{"formula": "VS2", "case": "sheet", "xc": "RPBE", "conduction band minimum below the vacuum level [eV]": 5.77}
{"formula": "GeSe", "case": "sheet, +3% biaxial strain in its plane", "xc": "RPBE", "remark": "doubtful: it relaxed to a cell whose proportions differ from the given one's by over 8%", "conduction band minimum below the vacuum level [eV]": 3.43}
{"formula": "PbO", "case": "two-dimensional (2D) nanosheet, +2.4% in-plane uniaxial strain perpendicular to the shortest lattice vector", "xc": "DFT (PBE)", "conduction band minimum below the vacuum level [eV]": 1.93}
{"formula": "VReS₄", "case": "two-dimensional (2D) nanosheet, uniaxial strain εxx = +3%, x ∥ shortest lattice vector", "xc": "optB88-vdW", "conduction band minimum below the vacuum level [eV]": 4.75}
{"formula": "InGaSSe", "case": "sheet", "xc": "PBE+SOC", "remark": "doubtful", "conduction band minimum below the vacuum level [eV]": 4.35}
{"formula": "MoSe₂", "case": "two-dimensional (2D) nanosheet, biaxial in-plane strain ε = -0.5%", "xc": "DFT (PBEsol)", "conduction band minimum below the vacuum level [eV]": 3.76}
{"formula": "Bi3SbTe6", "case": "sheet", "xc": "DFT-LDA", "conduction band minimum below the vacuum level [eV]": 4.39}
{"formula": "TiS₂", "case": "two-dimensional (2D) nanosheet", "xc": "DFT (PBE)", "conduction band minimum below the vacuum level [eV]": 5.71}
{"formula": "CdTeMoO₆", "case": "two-dimensional (2D) nanosheet", "xc": "DFT (PBEsol)", "conduction band minimum below the vacuum level [eV]": 4.81}
{"formula": "SrBi₂Se₄", "case": "two-dimensional (2D) nanosheet", "xc": "PBE+SOC", "conduction band minimum below the vacuum level [eV]": 5.21}
{"formula": "MoTe₂", "case": "two-dimensional (2D) nanosheet, biaxial in-plane strain ε = -0.5%", "xc": "DFT-LDA", "conduction band minimum below the vacuum level [eV]": 3.87}
{"formula": "ZnSnO₂", "case": "two-dimensional (2D) nanosheet", "xc": "PBE+D3", "remark": "doubtful", "conduction band minimum below the vacuum level [eV]": 2.16}